Simulation summary

Q: What does HSE give for a Bi-vacancy complex in diamond cubic silicon (charge +1, spin 1, about Cs symmetry, nucleus: Si with 3 Si at 2.34 to 2.35 Å, with the most spin, mean of 2 alike) (remark: the ground state is unsure; the isotropic part lacks core polarization)?
A: The isotropic ²⁹Si hyperfine coupling a is -124 MHz and the axial ²⁹Si hyperfine coupling b (A∥ = a + 2b) is -24.3 MHz.

Task: estimate the r2SCAN+rVV10 result for the etch step (*N)SiCl3 + Cl2(g) → *NCl + SiCl4(g) (Cl2 breaking the last Si-N back bond; once the site has reacted with 2 HCl) on β-Si3N4(0001) surface with 6.0 Cl atoms and 6.0 NH groups per nm² (computational cell spanning 1.50 nm² in the surface plane) (remark: includes the strain of a crowded layer).
Answer: zero-point correction to the activation barrier (from the adsorbed state) -0.02 eV, zero-point correction to the transition-state energy (relative to the separated reactants) -0.01 eV, zero-point correction to the adsorption energy before reaction 0.01 eV and zero-point correction to the reaction energy (from the separated reactants to the separated products) 0.01 eV

Task: estimate the HSE06 on r2SCAN geometries result for the recoil ejection of Br from the surface of clean Ge(100)-p(2×2) buckled-dimer surface after addition of 3.1 HBr per nm² (topmost Br, bonded to 1 surface Ge atom, initial velocity along the outward normal, 1.28 nm² supercell, T = 0 K) (remark: the same calculation in r2SCAN missed its lab check on differences between elements' cohesive energies).
Answer: frozen-atom removal energy (to take neutral Br far away with every atom frozen) 3.22 eV

Q: What does r²SCAN give for wurtzite AlN with Y on 8.33% of the cation sites ((0001) film at 0% biaxial strain, one quasi-random Al44Y4N48 cell, uniform polarization reversal through the layered hexagonal structure)?
A: The spontaneous polarization (half the charge switched along c) is 126.7 μC/cm².

Q: What does optB86b-vdW on r2SCAN geometries give for Fe diffusion by exchange with a vacancy in orthorhombic dimolybdenum carbide (Pbcn, orthorhombic) (Mo-site substitution plus Mo vacancy, a < c < b cell convention) (remark: not checked against measurements)?
A: The solute-vacancy binding energy (positive if they attract) is 0.30 eV.

Task: estimate the r²SCAN result for ZnS (P63mc) (wurtzite structure, in tension along [2-1-10], other stresses relaxed).
Answer: transverse strain (perpendicular to the load and to [0001], at 30% tensile strain) -14.4 % and transverse strain (perpendicular to the load and to [0001], at 32.5% tensile strain) -16.3 %

Task: estimate the r²SCAN result for a complex of Si on the Y site and Al on the Y site in C-type yttria (charge +1, C1 symmetry, local vibrational mode: the 4th highest of 5, mainly a stretch of O-Si) (remark: its lab check passed, but had no case like this).
Answer: isotope shift of the harmonic wavenumber (³⁰Si in place of ²⁸Si at the defect's Si) -5.2 cm-1 and isotope shift of the harmonic wavenumber (¹⁸O in place of ¹⁶O at an O 1.69 Å from the defect's Si) -20.7 cm-1

Task: estimate the PBEsol on r2SCAN geometries result for W diffusion by exchange with a vacancy in cubic rhodium aluminide (Pm-3m, cubic) (substitutional on the Al site, paired with V_Al) (remark: not checked against measurements; activation energies built on it missed their lab check).
Answer: migration barrier (in all three dimensions) 3.58 eV and top of the highest hop in which the guest moves (above the lowest guest-vacancy pair) 3.58 eV

Task: estimate the LAK on r2SCAN geometries result for an In atom (bonded to 5 O; 3.54 Å from the defect) at interstitial H (charge -1; as H on metal; nearest metals In at 1.7 Å, In at 2.0 Å, In at 3.0 Å, In at 3.3 Å and In at 3.4 Å) in amorphous InGaO_x (In/Ga = 3/1) (remark: such values missed their lab check, which had only other elements; a learned potential made the glass; usually not the lowest form at this charge).
Answer: quadrupole coupling C_Q of ¹¹⁵In -89 MHz

Q: What does RPBE give for S diffusion along the Σ11 (113)[1-10] symmetric tilt grain boundary in fcc Au (remark: the same calculation in r2SCAN missed its lab check)?
A: The migration barrier of the pair of substitutional S and a vacancy on Au sites (along [1-10]) is 0.49 eV, the migration barrier of the pair of substitutional S and a vacancy on Au sites (along [33-2]) is 0.57 eV, the migration barrier of the S interstitial or interstitialcy (along [1-10]) is 0.40 eV and the migration barrier of the S interstitial or interstitialcy (along [33-2]) is 0.47 eV.

Task: estimate the HSE06 on r2SCAN geometries result for a Zn atom (bonded to 4 O; 3.35 Å from the defect) at an O vacancy (charge +2; the missing O was bonded to 1 In and 3 Zn; nearest metals Zn at 2.0 Å, Zn at 2.1 Å, Zn at 2.5 Å, In at 2.8 Å and In at 2.9 Å) in amorphous In-Zn oxide (In:Zn = 1:2) (remark: such values missed their lab check; a learned potential made the glass; includes a lasting rearrangement of the glass).
Answer: quadrupole coupling C_Q of ⁶⁷Zn 12.9 MHz

Task: estimate the rev-vdW-DF2 result for the reaction CH3C(CH)O* → CH3CO* + CH* on Pt(111).
Answer: C-C distance in the transition state (breaking bond) 1.80 Å, magnitude of the transition state's imaginary frequency (rigid slab) 529 cm-1, net Bader charge on the adsorbate in the transition state -0.29 e and zero-point correction to the forward barrier -0.10 eV

Q: What does GGA-PBEsol give for the band of the Si-O stretch of OH bonded to Si (mixed with the motion of the slab's own bonds; the highest in wavenumber of 3 such; one mode per cell) at the reacting site after the step O-H* + Si(nPr)(OMe)3 → O-Si(OMe)3* + C3H8 on SiO2(101) (α-cristobalite, 4.9 single silanols/nm²) (cell covering 1.6 square nanometres) (remark: the product may have lower forms)?
A: The mean length of the stretching bonds is 1.613 Å.

Task: estimate the r²SCAN result for Al on a Ru site at the Σ7 (321)[-111] symmetric tilt grain boundary of CsCl-structured RuAl (substituting on the most compressed Ru site, one antisite atom per 1.00 nm²) (remark: not checked against measurements).
Answer: segregation energy from a substitutional site in bulk RuAl (negative if bound) -0.47 eV

Q: What does r²SCAN give for a Zn atom (bonded to 4 O at 1.96 to 2.12 Å) in amorphous GaZnO_x (Ga/Zn = 1/1) (pristine structure from quench run 8) (remark: such values missed their lab check; a learned potential made the glass)?
A: The quadrupole coupling C_Q of ⁶⁷Zn is -17.8 MHz and the field-gradient asymmetry η is 0.85.

Task: estimate the transition-state theory on HSE06-D3(BJ)//r2SCAN+rVV10 result for the reaction O-La(iPrCp)2* + H2O → O-La(iPrCp)(OH)* + iPrCpH (co-reactant's ligand exchange; following O-H* + La(iPrCp)3 → O-La(iPrCp)2* + iPrCpH; the grafted La is bonded to one O and two OH of the surface) on hydroxyl-terminated hexagonal La2O3(0001) with a surface OH density of 10.0 nm⁻² (cell cross-section 1.20 nm² parallel to the surface) (remark: r2SCAN+rVV10 missed its lab check on barriers; the barrier may be largely the molecule's release from another site; the products lie above the transition state).
Answer: log10 of the rate constant of crossing the barrier in s⁻¹ (from the adsorbed state, 300 °C) 6.3 and log10 of the rate constant of crossing the barrier in s⁻¹ (from the adsorbed state, 400 °C) 7.3

Q: What does r2SCAN+rVV10 give for a bilayer of GaSe-type In2SSe (S-In-In-Se from the bottom) on InSe with its upper layer shifted 5/12 of the cell's long diagonal from AbbA AccA stacking (sites lettered from the bottom, anions in capitals, strained to a common lattice, AbbA BaaB is at 1/3) (remark: not checked against measurements)?
A: The energy relative to AbbA BaaB stacking is 10.82 meV per unit cell, the interlayer spacing between the facing atomic planes is 3.158 Å and the electrostatic potential step (vacuum above minus below) is 127.3 mV.

Task: estimate the DD-r2SCAN result for the N interstitial in zinc-blende gallium(III) arsenide (F-43m, cubic) (net magnetization 0 μB (q = +1), 1 μB (q = 0), metastable geometry for q = +1) (remark: one charge would lose its carrier to a band; such values missed their lab check).
Answer: vertical emission energy if radiative (electron capture at charge +1) 1.27 eV and vertical photoionization energy (hole release from charge +1) 0.07 eV

Task: estimate the transition-state theory on ωB97M(2)//PBE0-D3(BJ) result for the gas-phase reaction AlMeCl2 + H2O → AlCl2(OH) + CH4 (remark: not checked against measurements; the reactants first form a complex; the barrier from the reactants' complex may be much higher).
Answer: log10 of the rate per molecule in s⁻¹ under 100 Pa of the co-reactant (200 °C) 2.3, log10 of the rate per molecule in s⁻¹ under 100 Pa of the co-reactant (300 °C) 2.3 and log10 of the rate per molecule in s⁻¹ under 100 Pa of the co-reactant (400 °C) 2.3

Q: What does ωB97M-V//r2SCAN+rVV10 give for WF6 on the AlN(0001) surface with 3/4 ML OH and 1/4 ML H2O on the top Al atoms (molecularly adsorbed at 1.00 per nm²) (remark: not checked against measurements; the slab has an unscreened polarization field; the surface is metastable, as it has a lower form; a bond of the surface opens)?
A: The adsorption energy (negative if bound) is -1.66 eV.

Task: estimate the r2SCAN molecular dynamics result for one impact of a neutral 25 eV Ar atom on amorphous Al2O3 with fluorine, reconstructed (perpendicular incidence, path 1.32 Å from F lying 0.7 Å above the top and 1.45 Å from Al lying 0.5 Å below the top, slab temperature 0 K, at the time of largest force on the projectile) (remark: one trajectory, not a mean; a learned potential made the glass).
Answer: force on the projectile 17.6 eV/Å, distance from the projectile to the nearest O atom 1.81 Å, depth of the projectile (below the host's highest atom, negative above it) -0.26 Å and kinetic energy of the projectile 9.52 eV

Q: What does ωB97M-V//ωB97X-D3(BJ) give for the gas-phase dissociation Cr(CO)4(PH3) → Cr(CO)4 + PH3 (remark: not checked against measurements)?
A: The bond dissociation energy at 0 K is 1.27 eV.

Q: What does HSE give for Mg on C's site next to S on C's site in C (Fd-3m) (in its lowest form at each charge)?
A: The lowest principal value of the elastic dipole (positive if it expands the crystal) (charge 0) is 23.8 eV, the middle principal value of the elastic dipole (positive if it expands the crystal) (charge 0) is 58.6 eV and the highest principal value of the elastic dipole (positive if it expands the crystal) (charge 0) is 58.6 eV.

Q: What does r²SCAN give for one additional Br atom incorporated in an amorphous WSi2 matrix (in one cell, at the most stable site, with nearby atoms W 2.48, W 2.52, Si 2.81, Si 2.81 Å away) (remark: a most stable site has a host atom moved to another place, and a lower one may have been missed; a learned potential made the glass)?
A: The Bader charge of Br is -0.53 e, the rough partial volume of Br is 19.1 Å³ and the largest displacement of a host atom (one of Si) is 2.32 Å.